Simulation summary

| Formula | System | Functional | Remark | net areal density of Ru atoms added per cycle at 100 °C [atoms/nm²] | net areal density of Ru atoms added per cycle at 200 °C [atoms/nm²] | net areal density of Ru atoms added per cycle at 300 °C [atoms/nm²] |
|---|---|---|---|---|---|---|
| thermal ALD of Ru on Ru(0001) from Ru(EtCp)2, then N2O | doses: 10 Pa for 2 s then 100 Pa for 10 s, with 5 s purges | a mean-field microkinetic model on r²SCAN+rVV10//rev-vdW-DF2 (worse than guessing on published processes) | this model missed its lab check; the model has no sink for the precursor's carbon, so any that stays limits growth; no growth of Ru, with solid C favoured; that may be false, as this functional puts deposition too far uphill | 0.00 | 0.00 | 0.067 |